DFT results

formula & symmetry & system & functional & remark & result \\
\hline
ZrTiPdPtSi$_{2}$ & I2$_{1}$2$_{1}$2$_{1}$, orthorhombic & - & DFT-HSE06 & - & average distance d$_{avg}$ from Pd to the 8 nearest atoms 2.579 angstrom \\
ordered Sn$_{0.375}$Si$_{0.125}$Ge$_{0.5}$ & Cm, monoclinic & +3% strain applied along the [001] axis & DFT-HSE06 & - & V/N 27.4 Å³/atom \\
ScIrGa & P$\bar{6}$m2, hexagonal & - & HSEsol+SOC & - & calculated band gap E$_{g}$ 0.00 eV \\
MgAu3B & Pm-3m & - & DFT-r2SCAN & - & calculated density 12.42 g/cm³; average nearest-neighbor distance 2.369 angstrom; unit-cell parameter a 4.375 angstrom; average distance from the Au site to its 2 nearest neighbors 2.187 angstrom \\
LuMoO$_{4}$Cl & P$\bar{1}$, triclinic & +2% biaxial strain in (001), no Poisson relaxation & DFT-PBEsol & - & energy difference ΔE with respect to the unstrained lattice 7.636 meV/atom; half-trace of the in-plane stress tensor (compression negative) 3.542 GPa \\
Cd5ZnSSe5 & R3 & +1% biaxial strain in the (0001) plane & Stillinger-Weber (force field) & - & energy difference ΔE with respect to the unstrained lattice 1.924 meV/atom; half-trace of the in-plane stress tensor (compression negative) 1.162 GPa \\
Fe$_{2}$Co$_{2}$Al & R$\bar{3}$m, rhombohedral & - & DFT-HSE06 & - & D(E) averaged from about 0.2 eV below to about 0.2 eV above E$_{F}$ 0.290 states/eV per atom; spin polarisation of the electronic states near the Fermi level -14.09 %; G$_{H}$ 104.4 GPa; isotropic Young's modulus in the Voigt–Reuss–Hill (VRH) scheme 253.2 GPa; elastic stiffness coefficient c$_{11}$ 313.1 GPa; elastic stiffness coefficient c$_{12}$ 81.89 GPa \\
CdHgZn$_{4}$Te$_{6}$ & P3m1, trigonal & - & PET-OMat-S+D3(BJ) (machine-learned potential) & without LO-TO splitting & highest Γ-point phonon frequency 193 cm⁻¹ \\
Nb2V2GeSi & P4mm & - & DFT (LDA) & - & D(E) averaged from about 0.2 eV below to about 0.2 eV above E$_{F}$ 0.506 states/eV per atom \\
SrCuSn & P6$_{3}$/mmc, hexagonal & - & PET-MAD-S 1.6 (machine-learned potential) & - & elastic stiffness coefficient c$_{44}$ 24.99 GPa; Poisson's ratio (Voigt–Reuss–Hill average) 0.323; longitudinal sound speed in the polycrystalline material 3.484 km s⁻¹; S-wave velocity of the polycrystalline material 1.782 km s⁻¹; Debye temperature (elastic) 197.9 K \\
barium orthogermanate (Ba$_{2}$GeO$_{4}$) & I4/mmm, tetragonal & - & DFT-HSE06 & - & calculated band gap E$_{g}$ 4.15 eV \\
TiTa$_{2}$CN$_{2}$ & P3m1, trigonal & - & DFT-r2SCAN & - & D(E) averaged from about 0.2 eV below to about 0.2 eV above E$_{F}$ 0.442 states/eV per atom; spin polarisation of the electronic states near the Fermi level 20.36 %; maximum local spin moment 0.417 Bohr magnetons \\
Rb2ZrI6 & Fm-3m & - & DFT-PBEsol & doubtful & reciprocal of the direction-averaged inverse hole effective mass 0.779 m_e \\
antiperovskite Mg$_{3}$NSb & - & - & PET-OMAD-S (machine-learned potential) & - & V/N 16.3 Å³/atom \\
Pt$_{3}$TeS$_{2}$Se$_{3}$ & Cm, monoclinic & - & r²SCAN+rVV10 & - & heat of formation -0.44 eV/atom \\
YTiRh$_{2}$ & P4/mmm, tetragonal & - & DFT-r2SCAN & - & bulk resistivity × MFP, basal plane 14.74 10⁻¹⁶ Ω m²; c-axis resistivity–mean free path product 10.20 10⁻¹⁶ Ω m² \\